Task: estimate the r2SCAN+U result for the Sr16Ni15IrO48(100) surface (space group No. 2).
Answer: E_surf 1.80 J/m2

Q: What does r²SCAN give for the Li4SrCu2(001) surface (space group No. 65)?
A: The E_surf is 0.64 J/m2.